Computed values

Q: What does r2SCAN give for VNi15In4 (P4/mmm)?
A: The vanadium site moment is -0.10 μ_B.

Q: What does r2SCAN give for Ca2Pt3AgZn4 (P-4m2)?
A: The real part of the relative permittivity at 633 nm is -8.9 and the dielectric loss factor ε″ at 633 nm wavelength is 16.

Q: What does r2SCAN give for SrPdCuAs2 (P4/nmm)?
A: The formation energy from the elements is -0.70 eV atom⁻¹.

Task: estimate the r2SCAN result for ZrTc2 (P63/mmc).
Answer: spectral extent of optical hyperbolicity 0.00 eV and average imaginary part of the interband relative permittivity (800–2500 nm) 62

Task: estimate the r2SCAN result for V2Mo (I4/mmm).
Answer: 400–700 nm absorption cross section per volume of a sphere in water in the small-particle limit 10 μm²/μm³ and 700–1350 nm absorption cross section per volume of a sphere in water in the small-particle limit 4.0 μm²/μm³

Task: estimate the r²SCAN+U result for Bi6CoO8(SO4)2 (C2).
Answer: S–O nearest-neighbor distance 1.46 angstrom, Co–O nearest-neighbor distance 1.92 angstrom and Bi–O nearest-neighbor distance 2.12 angstrom

Task: estimate the r²SCAN+rVV10 result for Zn2Br3Cl (Pmm2).
Answer: first-order pressure coefficient of the electronic gap -1.5 meV/GPa, calculated change in band gap per unit volumetric strain 0.03 eV, calculated a_V (lowest direct gap) 0.07 eV and bulk modulus 18.3 GPa

Q: What does r2SCAN give for Ru2ZnSb (Fm-3m)?
A: The spectral position of the reflectivity minimum is 420 nm and the R_min at the reflectivity dip is 40 %.

Q: What does r²SCAN+rVV10 give for HgMnSe2 (R-3m)?
A: The calculated width of the forbidden gap in the insulating spin sub-band is 0.53 eV.

Q: What does HSE06 give for FeCl6 (P-1)?
A: The calculated E_g (direct) is 1.15 eV.

Q: What does r²SCAN+rVV10 give for BaHgSbH (P3m1)?
A: The formation energy from the elements is -0.68 eV atom⁻¹.

Q: What does r2SCAN give for La3YGe2 (Immm)?
A: The 4s orbital population per Ge atom (occupied states) is 1.4, the centre of gravity of the occupied Ge 4s states with respect to the Fermi energy is -7.90 eV, the 4p orbital population per Ge atom (occupied states) is 3.1 and the centre of gravity of the occupied Ge 4p states with respect to the Fermi energy is -1.74 eV.